DFT results

According to HSE06 ΔSCF on r2SCAN geometries, a defect pair of Ge replacing Al and a N vacancy defect in 2H-AlN (charge -2, atom: N with 3 Al at 1.87 to 1.88 Å and 1 Ge at 2.34 Å, 1.8 Å from the defect) (remark: such values missed their lab check) has a N 1s core-level shift relative to the perfect crystal of -1.62 eV.